First-principles data

[HISS] ordered Ga0.25Al0.75P0.5Sb0.5 [Cm, No. 8], (010) facet, d_slab = 6.2 Å: conduction band minimum below the vacuum level = 4.84 eV
[DFT-HSE06] Fr3 I1 O1 [P6_3/mmc, No. 194], (10-10) facet, d_slab = 14.1 Å: conduction band minimum below the vacuum level = 1.55 eV